Computed values

Formula & Space group & Case & Theory & Remark & Result & lab value \\
\hline
orthorhombic HfSn$_{3}$O$_{8}$ & #21 & lattice parameters set to Sn$_{3}$GeO$_{8}$ values & r2SCAN meta-GGA & - & hole effective mass m$_{h}$* harmonically averaged over directions 2.021 m₀ & - \\
orthorhombic SnHgMg$_{2}$Se$_{4}$ & #25 & - & DFT (PBEsol) & - & cell volume per atom 22.6 Å³ per atom & - \\
triclinic SnAg$_{2}$SrS$_{3}$Se & #1 & +0.75% [010] uniaxial strain & r2SCAN meta-GGA & - & calculated bandgap 0.51 eV & - \\
TlI-type SnS & - & ε$_{biax}$ = -2% in the (010) plane & LMBJ & - & hole effective mass m$_{h}$* harmonically averaged over directions 0.150 m₀ & unstrained SnS (orthorhombic, Pnma): hole mass = 0.95 m_e (density-of-states) \\
orthorhombic Al$_{3}$Au$_{3}$Zr$_{2}$Sc & #38 & ε$_{biax}$ = -1% in the (001) plane & r2SCAN meta-GGA & - & a-axis lattice constant 4.073 Å; b 11.66 Å; c lattice constant 6.934 Å; crystal density 9.071 g/cm^3; avg. NN distance r$_{NN}$ 2.692 Å; d$_{min}$(Zr–first shell) 2.861 Å & - \\
trigonal Sn$_{3}$VS$_{7}$Se & #156 & ε$_{biax}$ = -1% in the (0001) plane & HSE06+D3(BJ) & - & maximum site-projected spin moment 1.158 Bohr magnetons & - \\
cubic perovskite MnCaO$_{3}$ & - & - & r2SCAN meta-GGA & not the ground state & net magnetic moment μ 0.60 Bohr magnetons per atom & - \\
monoclinic Sr$_{4}$SiGe$_{3}$ & #8 & - & r2SCAN meta-GGA & - & a-axis lattice constant 9.662 Å; b 8.308 Å; c lattice constant 6.172 Å; crystal density 4.345 g/cm^3; avg. NN distance r$_{NN}$ 2.923 Å; conventional-cell β 113.0 ° & - \\
Y2Ga2Sn2N & I4/mmm & - & TPSS & doubtful: it includes the strain energy of another functional's geometry & ΔH$_{f}$ -0.53 eV/atom & - \\
monoclinic ReW$_{2}$S$_{4}$Se$_{2}$ & #8 & under 2 GPa pressure & rev-vdW-DF2 & - & DOS within ~0.2 eV of E$_{F}$ 0.438 states/eV per atom & - \\
monoclinic TiZrK$_{2}$O$_{6}$ & #8 & -0.8% [100] uniaxial strain & r2SCAN+rVV10 & - & elastic strain energy 0.281 meV atom⁻¹; uniaxial stress σ (positive in tension) -0.855 GPa & - \\
rhombohedral CdHgSTe & #160 & ε$_{biax}$ = -2% in the (0001) plane & SG4 & without LO-TO splitting & top zone-centre optical mode 261 cm^-1 & - \\
orthorhombic W$_{2}$NbGe$_{2}$Si$_{4}$ & #42 & - & r2SCAN meta-GGA & - & DOS within ~0.2 eV of E$_{F}$ 0.270 states/eV per atom & - \\
Mo2TiPtSe8 & P2/m & at 2 GPa & GFN1-xTB (tight binding) & doubtful: it relaxed to a cell whose proportions differ from the given one's by over 8% & cell volume per atom 19.4 Å³ per atom & - \\
trigonal Ga$_{2}$InTeSe$_{2}$ & #156 & ε$_{biax}$ = -1% in the (0001) plane & HSE06+D3 & - & lattice strain perpendicular to the (0001) planes 0.640 % & - \\
monoclinic Pb3STeSe & #12 & +2.4% biaxial strain parallel to (100), zero out-of-plane strain & DFT (PBEsol) & - & elastic strain energy 11.11 meV atom⁻¹; mean in-plane stress (negative in compression) 2.412 GPa & - \\